PET-MAD-S 1.6 (machine-learned potential) run on Nb₃P₄ (space group Immm) (remark: doubtful: it relaxed to a cell whose proportions differ from the given one's by over 8%) finished: mean atomic volume = 15 Å3/atom